Calculated properties

GaBAsSb in R3m was studied in HSE06@PBE, where its computed energy gap equals 1.23 eV.